bare TiN(100), reaction [C2H6N]* + Ru(acac)2(CO)2 → [C2H6N]Ru(acac)2(CO)* + CO (Ru(acac)2(CO)2 = bis(acetylacetonato)dicarbonylruthenium) at a full inhibitor layer of bis(dimethylamino)dimethylsilane (bound by SiMe2(NMe2)2 → SiC4H12N* + C2H6N*; 1.1 per nm²), 1.78 nm² cell by rev-vdW-DF2//r2SCAN+rVV10 (remark: not checked against measurements; a structure isn't fully relaxed; from a constrained structure, not a true saddle; the true top may be higher) -> TS energy relative to separated reactants 1.72 eV, barrier height measured from the adsorbed state 2.55 eV
bare tungsten(110), reaction Mo(C6H6)2 → Mo(C6H6)* + C6H6* at a full inhibitor layer of butanethiol (bound by BuSH → C4H9S* + ½ H2; 6.1 per nm²), 1.48 nm² cell by rev-vdW-DF2//r2SCAN+rVV10 (remark: not checked against measurements; a structure isn't fully relaxed; from a constrained structure, not a true saddle; the inhibitors move aside, over an unknown barrier) -> TS energy relative to separated reactants 8.57 eV, increase in TS energy caused by the inhibitor, relative to the uninhibited surface, each at its best site 11.69 eV
a-HfO2 with a surface OH coverage of 6.7 per nm², reaction HfCl4 → HfCl3* + Cl* at a full inhibitor layer of pinacolborane (bound by HBpin + H* → BC6H12O2* + H2; 3.3 per nm²), 1.19 nm² cell by HSE06-D3(BJ)//r2SCAN+rVV10 (remark: not checked against measurements; one patch of a glass that a learned potential made; the top may be a constrained point on the way into the layer) -> TS energy relative to separated reactants 2.85 eV, increase in TS energy caused by the inhibitor, relative to the uninhibited surface, each at its best site 5.22 eV
bare ruthenium(0001), reaction RuO4 → RuO4* (between the inhibitors) at a full inhibitor layer of 1-hexyne (bound by BuCCH → C6H9* + ½ H2; 6.3 per nm²), less one molecule per cell,, 1.57 nm² cell by r2SCAN+rVV10 (remark: not checked against measurements; the top may be a constrained point on the way into the layer) -> TS energy relative to separated reactants -0.65 eV
bare rhodium(111), reaction Ru(EtCp)2 → C14H17Ru* + H* (by C-H scission; Ru(EtCp)2 = bis(ethylcyclopentadienyl)ruthenium), 0.99 nm² cell by rev-vdW-DF2//r2SCAN+rVV10 (remark: r2SCAN+rVV10 missed its lab check on barriers; a higher saddle may lie on the way; crowded by its periodic images; its electronic state is in doubt; r2SCAN+rVV10's magnetism here may be an artefact) -> TS energy relative to separated reactants -1.43 eV
amorphous WO3 with 4.1 OH per nm² (a model of tungsten's native oxide), reaction O-H* + MoO2Cl2 → O-MoO2Cl* + HCl at a full inhibitor layer of 3-hexyne (bound by hexyne + H* → C6H11*; 2.7 per nm²), less one molecule per cell,, 1.46 nm² cell by HSE06-D3(BJ)//r2SCAN+rVV10 (remark: not checked against measurements; one patch of a glass that a learned potential made; the top may be a constrained point on the way into the layer) -> TS energy relative to separated reactants -0.26 eV, barrier height measured from the adsorbed state 0.50 eV, increase in TS energy caused by the inhibitor, relative to the uninhibited surface, each at its best site 0.06 eV
La2O3(0001) (hexagonal, hydroxylated, 10.0 OH/nm²), reaction HfCl4 → HfCl3* + Cl* at a full inhibitor layer of aniline (bound by aniline + OH* → C6H6N* + H2O; 3.3 per nm²), 1.20 nm² cell by optB88-vdW//r2SCAN+rVV10 (remark: not checked against measurements; from a constrained structure, not a true saddle; other bonds change too; the slab has a lower form; the surface has many forms, and lower ones may exist; the top may be a constrained point on the way into the layer) -> TS energy relative to separated reactants -0.06 eV, increase in TS energy caused by the inhibitor, relative to the uninhibited surface, each at its best site 2.85 eV
bare molybdenum(110), reaction Al(iBu)3 → Al(iBu)2* + iBu* (Al(iBu)3 = triisobutylaluminium) at a full inhibitor layer of butanethiol (bound by BuSH → C4H9S* + ½ H2; 5.9 per nm²), 1.54 nm² cell by r2SCAN+rVV10 (remark: not checked against measurements; a surface atom is drawn up, over an unknown barrier; from a constrained structure, not a true saddle; its electronic state is in doubt; the inhibitors move aside, over an unknown barrier) -> TS energy relative to separated reactants 7.72 eV, barrier height measured from the adsorbed state 8.42 eV, increase in TS energy caused by the inhibitor, relative to the uninhibited surface, each at its best site 10.64 eV
amorphous Si3N4 with surface densities of 4.3 NH2 and 4.3 NH per nm², reaction N-H* + HfCl4 → N-HfCl3* + HCl at a full inhibitor layer of octylphosphonic acid (bound by OctPO3H2 + NH2* → PC8H18O3* + NH3; 4.3 per nm²), 1.16 nm² cell by HSE06-D3(BJ)//r2SCAN+rVV10 (remark: not checked against measurements; from a constrained structure, not a true saddle; its edge-sharing tetrahedra may be unusually reactive; one patch of a glass that a learned potential made; the slab has a lower form) -> TS energy relative to separated reactants 3.18 eV, barrier height measured from the adsorbed state 3.67 eV, increase in TS energy caused by the inhibitor, relative to the uninhibited surface, each at its best site 4.68 eV
wurtzite CoO(0001) with 5.7 bridging OH per nm² (a model of cobalt's native oxide), reaction O-[C6H11]* + Hf(NMe2)4 → O-Hf(NMe2)3* + [C6H11]NMe2* (Hf(NMe2)4 = tetrakis(dimethylamido)hafnium) at a full inhibitor layer of 3-hexyne (bound by hexyne + H* → C6H11*; 2.8 per nm²), less one molecule per cell,, 1.40 nm² cell by r2SCAN+rVV10 (remark: not checked against measurements; an unconfirmed saddle) -> TS energy relative to separated reactants 0.38 eV, barrier height measured from the adsorbed state 1.32 eV
native oxide of molybdenum, modeled as amorphous MoO3 with 4.1 OH per nm², reaction Ru(tmm)(CO)3 → Ru(tmm)(CO)2* + CO (Ru(tmm)(CO)3 = tricarbonyl(trimethylenemethane)ruthenium) at a full inhibitor layer of butylphosphonic acid (bound by BuPO3H2 + OH* → PC4H10O3* + H2O; 3.4 per nm²), less one molecule per cell,, 1.46 nm² cell by optB88-vdW//r2SCAN+rVV10 (remark: not checked against measurements; a structure isn't fully relaxed; from a constrained structure, not a true saddle; one patch of a glass that a learned potential made; the reference layer relaxed to a lower form) -> TS energy relative to separated reactants 1.37 eV, barrier height measured from the adsorbed state 2.25 eV, increase in TS energy caused by the inhibitor, relative to the uninhibited surface, each at its best site 0.89 eV
Cu2O(100) with 5.6 bridging OH per nm² (a model of copper's native oxide), carrying the product of O-H* + Ru(dmpd)2 → O-Ru(dmpd)* + Hdmpd, reaction Ru(dmpd)* + H2 → RuH* + Hdmpd, 1.43 nm² cell by rev-vdW-DF2//r2SCAN+rVV10 (remark: not checked against measurements; a spin crossing wasn't calculated; the precursor's own reaction is doubtful; the reference surface relaxed to a lower form) -> TS energy relative to separated reactants 0.06 eV
bare copper(111), reaction [C4H7O2]* + HfCp(NMe2)3 → NMe2* + [C4H7O2]Hf(C5H5)(NMe2)2* (HfCp(NMe2)3 = (cyclopentadienyl)tris(dimethylamido)hafnium) at a full inhibitor layer of butanoic acid (bound by nPrCOOH → C4H7O2* + ½ H2; 6.1 per nm²), 1.48 nm² cell by r2SCAN+rVV10 (remark: not checked against measurements; a surface atom is drawn up, over an unknown barrier; from a constrained structure, not a true saddle) -> TS energy relative to separated reactants 5.43 eV, barrier height measured from the adsorbed state 5.97 eV
bare iridium(111), reaction HfCp(NMe2)3 → C11H22HfN3* + H* (by C-H scission; HfCp(NMe2)3 = (cyclopentadienyl)tris(dimethylamido)hafnium), 1.02 nm² cell by r2SCAN+rVV10 (remark: this method missed its lab check on barriers; crowded by its periodic images) -> TS energy relative to separated reactants -2.88 eV
pristine (110) surface of NiAl, reaction Hf(NMe2)4 → Hf(NMe2)3* + NMe2* (Hf(NMe2)4 = tetrakis(dimethylamido)hafnium) at a full inhibitor layer of butanethiol (bound by BuSH → C4H9S* + ½ H2; 6.5 per nm²), less one molecule per cell,, 0.92 nm² cell by rev-vdW-DF2//r2SCAN+rVV10 (remark: not checked against measurements; a lower path may exist; a surface atom is drawn up, over an unknown barrier; an inhibitor lifts off the surface, over an unknown barrier; an unconfirmed saddle; includes a rearrangement of the surface; the inhibitors move aside, over an unknown barrier; the reference layer relaxed to a lower form) -> TS energy relative to separated reactants 1.85 eV, barrier height measured from the adsorbed state 2.59 eV, increase in TS energy caused by the inhibitor, relative to the uninhibited surface, each at its best site 3.26 eV
bare noncrystalline Al2O3, reaction Ru(tmm)(CO)3 → RuC7H6O3* (in which its C bonds to the surface's O; Ru(tmm)(CO)3 = tricarbonyl(trimethylenemethane)ruthenium), 1.11 nm² cell by rev-vdW-DF2//r2SCAN+rVV10 (remark: r2SCAN+rVV10 missed its lab check on barriers; one patch of a glass that a learned potential made) -> TS energy relative to separated reactants -0.51 eV
a-SiO2 with a surface OH coverage of 4.1 per nm², reaction O-H* + Hf(NMe2)4 → O-Hf(NMe2)3* + HNMe2 (Hf(NMe2)4 = tetrakis(dimethylamido)hafnium) at a full inhibitor layer of octylphosphonic acid (bound by OctPO3H2 + OH* → PC8H18O3* + H2O; 4.1 per nm²), less one molecule per cell,, 1.45 nm² cell by HSE06-D3(BJ)//r2SCAN+rVV10 (remark: not checked against measurements; an unconfirmed saddle; one patch of a glass that a learned potential made; the reference layer relaxed to a lower form; the slab has a lower form) -> TS energy relative to separated reactants 0.68 eV, barrier height measured from the adsorbed state 1.50 eV
bare NiSi(010) slab cut from the Pnma cell with b as its shortest edge, reaction Ru(dmbd)(CO)3 → C9H9O3Ru* + H* (by C-H scission; Ru(dmbd)(CO)3 = tricarbonyl(2,3-dimethylbutadiene)ruthenium), 1.13 nm² cell by rev-vdW-DF2//r2SCAN+rVV10 (remark: r2SCAN+rVV10 missed its lab check on barriers; a lower path may exist; the slab has a lower form) -> TS energy relative to separated reactants -0.46 eV
a-InGaZnO4 with a surface OH coverage of 6.9 per nm², reaction O-H* + Ru(tmm)(CO)3 → O-Ru(CO)3(tmm·H)* (Ru(tmm)(CO)3 = tricarbonyl(trimethylenemethane)ruthenium) at a full inhibitor layer of aniline (bound by aniline + OH* → C6H6N* + H2O; 4.3 per nm²), 1.16 nm² cell by rev-vdW-DF2//r2SCAN+rVV10 (remark: not checked against measurements; from a constrained structure, not a true saddle; one patch of a glass that a learned potential made; the slab has a lower form) -> TS energy relative to separated reactants 3.21 eV, barrier height measured from the adsorbed state 3.67 eV, increase in TS energy caused by the inhibitor, relative to the uninhibited surface, each at its best site 2.82 eV